orthorhombic BaAuAgSn2 [F222]; PET-OMat-S (machine-learned potential); highest zone-centre vibration of the computed cell: 153.7 cm⁻¹
orthorhombic Al3GaPNAs2 [Amm2]; r2SCAN; highest zone-centre vibration of the computed cell: 602.1 cm⁻¹; energy of mixing from Al3GaN2As2 and Al3GaP2As2 in the Amm2 structure: 90.27 meV/atom
cubic cobalt digermanide [Fm-3m]; r2SCAN; highest zone-centre vibration of the computed cell: 245.3 cm⁻¹
cubic BaZrO3 [Pm-3m]; optB86b-vdW; highest zone-centre vibration of the computed cell: 794.6 cm⁻¹
CaMgIn4O8 [Pm]; r2SCAN; highest zone-centre vibration of the computed cell: 666.6 cm⁻¹
monoclinic Cs2Cu2TeSe [Pm]; PBEsol; highest zone-centre vibration of the computed cell: 319.0 cm⁻¹; energy of mixing from CsCuSe and CsCuTe in the Cmcm structure: 4.153 meV/atom
orthorhombic Cd2HgZnSeS3 [Pmm2]; HSE06; highest zone-centre vibration of the computed cell: 296.5 cm⁻¹; energy of mixing from Cd2HgZnSe4 and Cd2HgZnS4 in the Pmm2 structure: 6.225 meV/atom
triclinic RbLi2BiBr3Cl3 [P1]; r2SCAN; highest zone-centre vibration of the computed cell: 277.8 cm⁻¹; energy of mixing from RbLi2BiCl6 and RbLi2BiBr6 in the R-3 structure: -0.826 meV/atom
tetragonal Co3RuAl2 [P4mm]; PET-OMat-S (machine-learned potential); highest zone-centre vibration of the computed cell: 360.5 cm⁻¹
cubic Cd4SeO3 [P-43m]; r2SCAN; highest zone-centre vibration of the computed cell: 418.2 cm⁻¹; energy of mixing from CdSe and CdO in the F-43m structure: 75.96 meV/atom
monoclinic HfH2SeS [C2/m]; HSE06+D3(BJ) (remark: doubtful: the cell may not be fully relaxed); highest zone-centre vibration of the computed cell: 4275 cm⁻¹
trigonal HfSeTe [P3m1]; r2SCAN+D3(BJ); highest zone-centre vibration of the computed cell: 204.9 cm⁻¹
tetragonal Cs2AgTlCl4F2 [I4/mmm]; SevenNet-l3i5+D3(BJ) (machine-learned potential); highest zone-centre vibration of the computed cell: 308.9 cm⁻¹
orthorhombic CrGe2 [Fmmm]; HSE06; highest zone-centre vibration of the computed cell: 329.3 cm⁻¹
monoclinic La2Pb2SO3Cl2 [Pm]; PBEsol; highest zone-centre vibration of the computed cell: 436.8 cm⁻¹
Cd2Mg3ZnS2Se4 [P1]; HSE06; highest zone-centre vibration of the computed cell: 346.5 cm⁻¹; energy of mixing from CdZn2SSe2 and CdMg2SSe2 in the Imm2 structure: 3.369 meV/atom
Li4S3OH4 [Pm]; MACE-MPA-0 (machine-learned potential); highest zone-centre vibration of the computed cell: 3666 cm⁻¹
rhombohedral LiAuF2 [R-3m]; r2SCAN; highest zone-centre vibration of the computed cell: 497.0 cm⁻¹
FrCsBr2Cl2 [P-1]; HSE06; highest zone-centre vibration of the computed cell: 260.1 cm⁻¹; energy of mixing from FrBrCl and CsBrCl in the C2/m structure: 0.628 meV/atom
tetragonal SrCaNb2N2O4 [I4mm]; SevenNet-l3i5 (machine-learned potential); highest zone-centre vibration of the computed cell: 896.2 cm⁻¹
rhombohedral La3Au3SbP2H3 [R3]; PBEsol; highest zone-centre vibration of the computed cell: 1192 cm⁻¹
tetragonal BeHg3Te4 [I-42m]; GAM; highest zone-centre vibration of the computed cell: 383.4 cm⁻¹
Te2AsPCl2 [Pm]; HSE06+D3; highest zone-centre vibration of the computed cell: 350.2 cm⁻¹; energy of mixing from TeAsCl and TePCl in the P3m1 structure: -19.61 meV/atom
monoclinic Ba2ZnCd3O6 [C2]; r2SCAN+D3(BJ)-ATM; highest zone-centre vibration of the computed cell: 564.7 cm⁻¹
tetragonal Cs2MgI4 [I4/mmm]; r2SCAN; highest zone-centre vibration of the computed cell: 174.9 cm⁻¹
orthorhombic PdNi2AuSn2 [Cmmm]; MACE-MPA-0 (machine-learned potential); highest zone-centre vibration of the computed cell: 218.8 cm⁻¹
orthorhombic CoNiCuSn [Pmmm]; MACE-MPA-0 (machine-learned potential); highest zone-centre vibration of the computed cell: 242.4 cm⁻¹; energy of mixing from Ni2CuSn and Co2CuSn in the P4/mmm structure: 1.491 meV/atom
monoclinic MgHg2Se3 [Cm]; HSE06; highest zone-centre vibration of the computed cell: 279.5 cm⁻¹
AlSbO4 [Cmmm]; HSE12; highest zone-centre vibration of the computed cell: 842.3 cm⁻¹
orthorhombic Ca2CoPtN2 [Pmmm]; MACE-MPA-0 (machine-learned potential); highest zone-centre vibration of the computed cell: 863.7 cm⁻¹
Ga4AlP2Bi2Sb [Cm]; PBEsol; highest zone-centre vibration of the computed cell: 397.6 cm⁻¹; energy of mixing from Ga4AlP2Sb3 and Ga4AlP2Bi3 in the Cm structure: 3.475 meV/atom
monoclinic Ge2PtSe6 [C2/m]; r2SCAN+rVV10; highest zone-centre vibration of the computed cell: 267.6 cm⁻¹